crystal	symmetry	functional	remark	mixing energy relative to VB₂ and CrB₂ in the P6/mmm structure [meV atom⁻¹]
orthorhombic CrVB₄	Pmmm	TM	doubtful	-4.841